Calculated properties

When 1T-VTe2 [P-3m1] is calculated with MS0, the theoretical band gap is 0.00 eV.
When Ag$_3$As$_2$K$_3$ [R-3m] is calculated with r2SCAN+D4, the theoretical band gap is 1.34 eV.
We ran DD-RSH-CAM on InLiMgO$_3$ [Imm2] and found that its theoretical band gap is 5.78 eV.
When RhV [Cmmm] is calculated with LAK, the theoretical band gap is 0.00 eV.
When ordered HgTe$_{0.5}$Se$_{0.5}$ [P-4m2] is calculated with N12-SX, the theoretical band gap is 0.00 eV.
We ran HSE06 on MnO$_7$P$_2$Zn [C2] and found that its theoretical band gap is 4.51 eV.
We ran HSE06 on AgAlSe$_3$Zn [P1] and found that its theoretical band gap is 1.63 eV.
We ran r2SCAN on Au$_5$Cu$_3$ [P4/mmm] and found that its theoretical band gap is 0.00 eV.
When MgNScY$_2$ [P4/mmm] is calculated with HSE06, the theoretical band gap is 0.00 eV.
We ran r2SCAN on Al$_4$As$_3$N [Amm2] (under biaxial strain of +1% in the (010) plane) and found that its theoretical band gap is 0.00 eV.
We ran HSE06 on F$_5$GeSb [C2/c] and found that its theoretical band gap is 3.66 eV.
When Ga3Al2AsBi4 [Imm2] (on the lattice of Ga3Al2AsSb4) is calculated with HSE06, the theoretical band gap is 0.00 eV.